Calculated properties

optB88-vdW run on LaNbO8TaY (No. 5) finished: electron band mass = 3.01 m0
MS-PBEl run on Au3Yb (001) (No. 59), 5.2-Å-thick slab (remark: doubtful: it includes the strain energy of another functional's geometry) finished: surface energy per unit area = 0.63 J/m^2
SOGGA run on Fe5Ge (P-3m1) finished: net spin moment = 1.66 μB per atom
PET-OMat-S+D3(BJ) (machine-learned potential) run on Au2BrI (No. 101) finished: modulus of rigidity (Hill average) = 6.62 GPa, Young's modulus E in the Hill approximation = 17.71 GPa, elastic stiffness c11 = 26.33 GPa, elastic stiffness c12 = 13.76 GPa, elastic stiffness c13 = 14.87 GPa, elastic stiffness c33 = 23.20 GPa